{"compound": "reaction CH3* + O* → CH2* + OH* on the Rh(111) surface", "method": "harmonic transition-state theory on RPBE//rev-vdW-DF2", "log10(kf/s⁻¹) at 200 °C, per site at unit coverages": -0.3, "log10(kf/s⁻¹) at 300 °C, per site at unit coverages": 2.1, "log10(kf/s⁻¹) at 400 °C, per site at unit coverages": 3.7, "log10 of the reverse rate coefficient in s⁻¹ per surface site at 300 °C, for unit coverages of the reacting species": 3.1}
{"compound": "the reaction SiH2OC(CH3)(CHC(CH3)(O))* → acac* + SiH2* on Mo(111)", "system": "acac: acetylacetonate", "method": "harmonic transition-state theory on RPBE//rev-vdW-DF2", "remark": "the barrier may be too low, as DFT didn't follow the whole path", "log10 of the forward rate constant in s⁻¹ at 200 °C": 10.1, "log10 of the forward rate constant in s⁻¹ at 300 °C": 10.7, "log10 of the forward rate constant in s⁻¹ at 400 °C": 11.0, "log10 of the reverse rate coefficient in s⁻¹ per surface site at 300 °C, for unit coverages of the reacting species": 5.8}
{"compound": "loss of one H atom from adsorbed N(CH3)3 to the Ru(0001) surface, leaving CH3N(CH2)CH3* and H*", "method": "harmonic transition-state theory on r2SCAN+rVV10//rev-vdW-DF2", "remark": "the same calculation in rev-vdW-DF2 missed its lab check on barriers", "log10 of the forward rate constant in s⁻¹ at 200 °C": 7.2, "log10 of the forward rate constant in s⁻¹ at 300 °C": 8.2, "log10 of the forward rate constant in s⁻¹ at 400 °C": 8.9, "log10 of the reverse rate coefficient in s⁻¹ per surface site at 300 °C, for unit coverages of the reacting species": 3.2, "log10 of the fraction of gas-phase collisions with the surface that lead to reaction at 300 °C": 0.0}